Computed values

With ωB97M-V//ωB97X-D3(BJ), we obtain for the gas-phase dissociative ionization e⁻ + CH2FCH=CH2 → C2H3⁺ + CH2F + 2 e⁻ (parent molecule: 3-fluoropropene) a thermodynamic threshold (T = 0 K) of 12.80 eV.
With ωB97M-V//ωB97X-D3(BJ), we obtain for dissociative electron ionisation of an isolated CH2=NH molecule into H⁺, neutral H2CN and 2 outgoing electrons (parent molecule: methanimine) a thermodynamic threshold (T = 0 K) of 17.15 eV.